1. amorphous GaZnO_x (Ga/Zn = 1/1), Zn atom (bonded to 4 O; 2.51 Å from the defect) at an O vacancy (charge +2; the missing O was bonded to 2 Ga and 1 Zn; nearest metals Ga at 1.8 Å, Zn at 2.5 Å, Ga at 2.6 Å, Ga at 2.7 Å and Ga at 3.4 Å): r2SCAN meta-GGA (remark: not checked against measurements; a learned potential made the glass; includes a lasting rearrangement of the glass; without the cell's charged background, about 0.2 eV higher per unit of positive charge; with the core hole its sign may differ) initial-state Zn 1s binding-energy shift (relative to its element's mean in the defect-free film) 0.12 eV, initial-state Zn 1s binding-energy shift (relative to the same atom without the defect) 0.35 eV
2. In-Ga-Zn oxide (amorphous, 1:3:2 metal atomic ratio), Zn atom (bonded to 4 O; 2.28 Å from the defect) at an O vacancy (charge 0; the missing O was bonded to 2 In and 2 Zn; nearest metals Zn at 1.4 Å, In at 1.8 Å, Zn at 2.3 Å, In at 3.1 Å and Zn at 3.2 Å): r2SCAN meta-GGA (remark: not checked against measurements; a learned potential made the glass; with the core hole its sign may differ) initial-state Zn 1s binding-energy shift (relative to its element's mean in the defect-free film) 0.73 eV, initial-state Zn 1s binding-energy shift (relative to the same atom without the defect) 0.43 eV
3. amorphous GaZnO_x (Ga/Zn = 1/5), Zn atom (bonded to 4 O; 3.88 Å from the defect) (the higher in shift of 2 such) at an O vacancy (charge 0; the missing O was bonded to 4 Zn; nearest metals Zn at 1.5 Å, Zn at 1.5 Å, Zn at 1.9 Å, Zn at 2.4 Å and Zn at 3.4 Å): r2SCAN meta-GGA (remark: not checked against measurements; a learned potential made the glass; with the core hole its sign may differ) initial-state Zn 1s binding-energy shift (relative to its element's mean in the defect-free film) -0.24 eV, initial-state Zn 1s binding-energy shift (relative to the same atom without the defect) 0.05 eV
4. amorphous GaZnO_x (Ga/Zn = 1/2), Zn atom (bonded to 4 O; 2.54 Å from the defect) at interstitial H (charge +1; as a hydroxyl; nearest metals Ga at 2.4 Å, Zn at 2.5 Å, Zn at 2.5 Å, Zn at 2.7 Å and Zn at 2.7 Å): r2SCAN meta-GGA (remark: not checked against measurements; a learned potential made the glass; includes a lasting rearrangement of the glass; without the cell's charged background, about 0.2 eV higher per unit of positive charge; with the core hole its sign may differ) initial-state Zn 1s binding-energy shift (relative to its element's mean in the defect-free film) 0.34 eV, initial-state Zn 1s binding-energy shift (relative to the same atom without the defect) 0.04 eV
5. amorphous In-Zn oxide (In:Zn = 1:1), Zn atom (bonded to 3 O; to 4 O without the defect; 3.10 Å from the defect) at an O vacancy holding one H (charge -1; as H on metal; the missing O was bonded to 3 In; nearest metals In at 2.1 Å, In at 2.2 Å, In at 2.3 Å, Zn at 3.1 Å and Zn at 3.2 Å): r2SCAN meta-GGA (remark: not checked against measurements; a learned potential made the glass; it may ionize in a larger cell; metals trap two of the electrons, and in HSE06 such forms are almost never as stable as charge +1; without the cell's charged background, about 0.2 eV higher per unit of positive charge; with the core hole its sign may differ) initial-state Zn 1s binding-energy shift (relative to its element's mean in the defect-free film) 0.48 eV, initial-state Zn 1s binding-energy shift (relative to the same atom without the defect) 0.13 eV
6. amorphous InZnO_x (In/Zn = 1/2), Zn atom (neighbours O at 1.94, 1.95, 2.01, 2.35 and 2.41 Å; nearest metal Zn at 3.00 Å; 2.47 Å from the defect) at interstitial H (charge +1; as a hydroxyl; nearest metals Zn at 2.4 Å, Zn at 2.5 Å, Zn at 2.5 Å, In at 2.6 Å and Zn at 2.6 Å): r2SCAN meta-GGA (remark: not checked against measurements; a learned potential made the glass; without the cell's charged background, about 0.2 eV higher per unit of positive charge; with the core hole its sign may differ) initial-state Zn 1s binding-energy shift (relative to its element's mean in the defect-free film) 0.01 eV, initial-state Zn 1s binding-energy shift (relative to the same atom without the defect) 0.25 eV
7. amorphous InZnO_x (In/Zn = 1/5), Zn atom (bonded to 3 O; 2.57 Å from the defect) at interstitial H (charge -1; as a hydroxyl; nearest metals Zn at 2.5 Å, Zn at 2.5 Å, Zn at 2.5 Å, Zn at 2.6 Å and Zn at 3.1 Å): r2SCAN meta-GGA (remark: not checked against measurements; a learned potential made the glass; it may ionize in a larger cell; metals trap two of the electrons, and in HSE06 such forms are almost never as stable as charge +1; without the cell's charged background, about 0.2 eV higher per unit of positive charge; with the core hole its sign may differ) initial-state Zn 1s binding-energy shift (relative to its element's mean in the defect-free film) 0.27 eV, initial-state Zn 1s binding-energy shift (relative to the same atom without the defect) -0.37 eV
8. a-InGaZnO4 at a low density of 4.75 g/cm³, Zn atom (bonded to 5 O; to 4 O without the defect; 3.53 Å from the defect) at an O vacancy with one H 4.1 Å away (charge +1; as H on metal; the missing O was bonded to 2 Ga and 1 Zn; the metals nearest to the vacant site are Zn at 2.0 Å, Ga at 2.5 Å, Ga at 3.3 Å, In at 3.6 Å and In at 3.7 Å): r2SCAN meta-GGA (remark: not checked against measurements; a learned potential made the glass; includes a lasting rearrangement of the glass; without the cell's charged background, about 0.2 eV higher per unit of positive charge; with the core hole its sign may differ) initial-state Zn 1s binding-energy shift (relative to its element's mean in the defect-free film) -0.08 eV, initial-state Zn 1s binding-energy shift (relative to the same atom without the defect) -0.27 eV
9. amorphous In-Ga-Zn oxide (In:Ga:Zn = 2:1:3), Zn atom (bonded to 5 O; to 4 O without the defect; 2.22 Å from the defect) at interstitial H (charge -1; as a hydroxyl; nearest metals Zn at 2.2 Å, In at 2.4 Å, In at 2.6 Å, Zn at 2.7 Å and Zn at 2.8 Å): r2SCAN meta-GGA (remark: not checked against measurements; a learned potential made the glass; it may ionize in a larger cell; metals trap two of the electrons, and in HSE06 such forms are almost never as stable as charge +1; without the cell's charged background, about 0.2 eV higher per unit of positive charge; with the core hole its sign may differ) initial-state Zn 1s binding-energy shift (relative to its element's mean in the defect-free film) -0.53 eV, initial-state Zn 1s binding-energy shift (relative to the same atom without the defect) -0.24 eV
10. amorphous InZnO_x (In/Zn = 2/1), Zn atom (bonded to 4 O; 2.95 Å from the defect) at interstitial H (charge -1; as a hydroxyl; nearest metals Zn at 2.5 Å, Zn at 2.6 Å, Zn at 2.6 Å, In at 2.7 Å and In at 2.8 Å): r2SCAN meta-GGA (remark: not checked against measurements; a learned potential made the glass; it may ionize in a larger cell; metals trap two of the electrons, and in HSE06 such forms are almost never as stable as charge +1; without the cell's charged background, about 0.2 eV higher per unit of positive charge; with the core hole its sign may differ) initial-state Zn 1s binding-energy shift (relative to its element's mean in the defect-free film) -0.19 eV, initial-state Zn 1s binding-energy shift (relative to the same atom without the defect) -0.02 eV
11. amorphous In-Ga-Zn oxide (In:Ga:Zn = 1:3:6), Zn atom (bonded to 4 O; to 5 O without the defect; 2.27 Å from the defect) at an O vacancy (charge +2; the missing O was bonded to 1 In, 1 Ga and 2 Zn; nearest metals Ga at 2.2 Å, Zn at 2.2 Å, Zn at 2.3 Å, In at 2.5 Å and Zn at 2.9 Å): r2SCAN meta-GGA (remark: not checked against measurements; a learned potential made the glass; without the cell's charged background, about 0.2 eV higher per unit of positive charge; with the core hole its sign may differ) initial-state Zn 1s binding-energy shift (relative to its element's mean in the defect-free film) 0.00 eV, initial-state Zn 1s binding-energy shift (relative to the same atom without the defect) 0.49 eV
12. In-Ga-Zn oxide (amorphous, 3:1:1 metal atomic ratio), Zn atom (bonded to 4 O; 2.66 Å from the defect) at an O vacancy (charge 0; the missing O was bonded to 1 In and 2 Ga; nearest metals In at 1.5 Å, Ga at 1.6 Å, Ga at 2.4 Å, Zn at 2.7 Å and In at 3.4 Å): r2SCAN meta-GGA (remark: not checked against measurements; a learned potential made the glass; with the core hole its sign may differ) initial-state Zn 1s binding-energy shift (relative to its element's mean in the defect-free film) 0.06 eV, initial-state Zn 1s binding-energy shift (relative to the same atom without the defect) 0.21 eV
13. In-Ga-Zn oxide (amorphous, 1:1:2 metal atomic ratio), Zn atom (bonded to 4 O; 3.90 Å from the defect) at an O vacancy with one H 3.1 Å away (charge -1; as H on metal; the missing O was bonded to 1 In, 1 Ga and 2 Zn; the metals nearest to the vacant site are In at 1.7 Å, In at 2.1 Å, Zn at 2.2 Å, Ga at 2.7 Å and Zn at 3.2 Å): r2SCAN meta-GGA (remark: not checked against measurements; a learned potential made the glass; metals trap two of the electrons, and in HSE06 such forms are almost never as stable as charge +1; includes a lasting rearrangement of the glass; without the cell's charged background, about 0.2 eV higher per unit of positive charge; with the core hole its sign may differ) initial-state Zn 1s binding-energy shift (relative to its element's mean in the defect-free film) 0.09 eV, initial-state Zn 1s binding-energy shift (relative to the same atom without the defect) -0.01 eV
14. In-Ga-Zn oxide (amorphous, 2:3:1 metal atomic ratio), Zn atom (bonded to 4 O; 3.20 Å from the defect) at interstitial H (charge +1; as a hydroxyl; nearest metals Ga at 2.6 Å, In at 2.7 Å, In at 2.7 Å, Zn at 3.2 Å and Ga at 3.2 Å): r2SCAN meta-GGA (remark: not checked against measurements; a learned potential made the glass; includes a lasting rearrangement of the glass; without the cell's charged background, about 0.2 eV higher per unit of positive charge; with the core hole its sign may differ) initial-state Zn 1s binding-energy shift (relative to its element's mean in the defect-free film) 0.26 eV, initial-state Zn 1s binding-energy shift (relative to the same atom without the defect) 0.05 eV
15. In-Ga-Zn oxide (amorphous, 1:1:4 metal atomic ratio), Zn atom (neighbours O at 1.95, 2.00, 2.00 and 2.13 Å; H at 1.86 Å; nearest metal Zn at 2.95 Å; 1.86 Å from the defect) at interstitial H (charge -1; as H on metal; nearest metals Zn at 1.9 Å, In at 1.9 Å, Zn at 2.2 Å, Zn at 2.5 Å and Zn at 3.2 Å): r2SCAN meta-GGA (remark: not checked against measurements; a learned potential made the glass; usually not the lowest form at this charge; includes a lasting rearrangement of the glass; without the cell's charged background, about 0.2 eV higher per unit of positive charge; with the core hole its sign may differ) initial-state Zn 1s binding-energy shift (relative to its element's mean in the defect-free film) -0.02 eV, initial-state Zn 1s binding-energy shift (relative to the same atom without the defect) 0.09 eV
16. amorphous InZnO_x (In/Zn = 1/3), Zn atom (bonded to 4 O; 2.50 Å from the defect) at an O vacancy (charge +2; the missing O was bonded to 2 In and 2 Zn; nearest metals Zn at 2.1 Å, Zn at 2.5 Å, In at 2.5 Å, Zn at 2.9 Å and In at 2.9 Å): r2SCAN meta-GGA (remark: not checked against measurements; a learned potential made the glass; includes a lasting rearrangement of the glass; without the cell's charged background, about 0.2 eV higher per unit of positive charge; with the core hole its sign may differ) initial-state Zn 1s binding-energy shift (relative to its element's mean in the defect-free film) 0.62 eV, initial-state Zn 1s binding-energy shift (relative to the same atom without the defect) 0.10 eV
17. amorphous GaZnO_x (Ga/Zn = 2/1), Zn atom (bonded to 4 O; 3.30 Å from the defect) at an O vacancy with one H 3.4 Å away (charge +1; as H on metal; the missing O was bonded to 2 Ga and 1 Zn; the metals nearest to the vacant site are Ga at 1.7 Å, Ga at 2.0 Å, Zn at 2.1 Å, Ga at 3.3 Å and Zn at 3.4 Å): r2SCAN meta-GGA (remark: not checked against measurements; a learned potential made the glass; without the cell's charged background, about 0.2 eV higher per unit of positive charge; with the core hole its sign may differ) initial-state Zn 1s binding-energy shift (relative to its element's mean in the defect-free film) -0.41 eV, initial-state Zn 1s binding-energy shift (relative to the same atom without the defect) -0.16 eV
18. In-Ga-Zn oxide (amorphous, 5:1:3 metal atomic ratio), Zn atom (neighbours O at 2.01, 2.03, 2.05, 2.08, 2.39 and 2.40 Å; nearest metal In at 3.11 Å; 3.78 Å from the defect) at an O vacancy (charge +2; the missing O was bonded to 2 In and 2 Zn; nearest metals Zn at 1.8 Å, Zn at 2.0 Å, In at 2.4 Å, In at 2.4 Å and Ga at 3.1 Å): r2SCAN meta-GGA (remark: not checked against measurements; a learned potential made the glass; includes a lasting rearrangement of the glass; without the cell's charged background, about 0.2 eV higher per unit of positive charge; with the core hole its sign may differ) initial-state Zn 1s binding-energy shift (relative to its element's mean in the defect-free film) -0.19 eV, initial-state Zn 1s binding-energy shift (relative to the same atom without the defect) -0.53 eV
19. amorphous In-Ga-Zn oxide (In:Ga:Zn = 1:2:1), Zn atom (bonded to 3 O and 1 H; to 4 O without the defect; 1.77 Å from the defect) at an O vacancy holding two H (charge +2; as one H on metal and a hydroxyl; the missing O was bonded to 1 In, 1 Ga and 1 Zn; nearest metals Zn at 1.9 Å, Ga at 2.1 Å, In at 2.9 Å, Ga at 3.3 Å and Ga at 3.3 Å): r2SCAN meta-GGA (remark: not checked against measurements; a learned potential made the glass; without the cell's charged background, about 0.2 eV higher per unit of positive charge; with the core hole its sign may differ) initial-state Zn 1s binding-energy shift (relative to its element's mean in the defect-free film) 0.53 eV, initial-state Zn 1s binding-energy shift (relative to the same atom without the defect) 0.98 eV
20. In-Ga-Zn oxide (amorphous, 2:1:1 metal atomic ratio), Zn atom (bonded to 3 O; to 4 O without the defect; 3.50 Å from the defect) at an O vacancy with one H 2.1 Å away (charge -1; as H on metal; the missing O was bonded to 2 In and 1 Ga; the metals nearest to the vacant site are Ga at 1.5 Å, In at 1.7 Å, In at 2.3 Å, Ga at 3.8 Å and In at 3.9 Å): r2SCAN meta-GGA (remark: not checked against measurements; a learned potential made the glass; metals trap two of the electrons, and in HSE06 such forms are almost never as stable as charge +1; without the cell's charged background, about 0.2 eV higher per unit of positive charge; with the core hole its sign may differ) initial-state Zn 1s binding-energy shift (relative to its element's mean in the defect-free film) 0.43 eV, initial-state Zn 1s binding-energy shift (relative to the same atom without the defect) 0.30 eV
21. amorphous In-Ga-Zn oxide (In:Ga:Zn = 5:1:6), Zn atom (bonded to 4 O; 3.71 Å from the defect) at an O vacancy (charge 0; the missing O was bonded to 2 In and 1 Ga; nearest metals In at 1.6 Å, Ga at 1.7 Å, In at 2.4 Å, Zn at 3.3 Å and In at 3.6 Å): r2SCAN meta-GGA (remark: not checked against measurements; a learned potential made the glass; it may ionize in a larger cell; with the core hole its sign may differ) initial-state Zn 1s binding-energy shift (relative to its element's mean in the defect-free film) -0.21 eV, initial-state Zn 1s binding-energy shift (relative to the same atom without the defect) -0.04 eV
22. amorphous GaZnO_x (Ga/Zn = 5/1), Zn atom (bonded to 5 O; to 6 O without the defect; 2.72 Å from the defect) at interstitial H (charge -1; as a hydroxyl; nearest metals Ga at 2.4 Å, Ga at 2.6 Å, Zn at 2.7 Å, Ga at 3.0 Å and Ga at 3.2 Å): r2SCAN meta-GGA (remark: not checked against measurements; a learned potential made the glass; metals trap two of the electrons; includes a lasting rearrangement of the glass; without the cell's charged background, about 0.2 eV higher per unit of positive charge; with the core hole its sign may differ) initial-state Zn 1s binding-energy shift (relative to its element's mean in the defect-free film) 0.11 eV, initial-state Zn 1s binding-energy shift (relative to the same atom without the defect) 0.11 eV
23. amorphous InZnO_x (In/Zn = 5/1), Zn atom (bonded to 4 O; 3.44 Å from the defect) at interstitial H (charge +1; as a hydroxyl; nearest metals Zn at 2.5 Å, In at 2.6 Å, In at 2.6 Å, In at 3.0 Å and Zn at 3.2 Å): r2SCAN meta-GGA (remark: not checked against measurements; a learned potential made the glass; without the cell's charged background, about 0.2 eV higher per unit of positive charge; with the core hole its sign may differ) initial-state Zn 1s binding-energy shift (relative to its element's mean in the defect-free film) 0.07 eV, initial-state Zn 1s binding-energy shift (relative to the same atom without the defect) 0.06 eV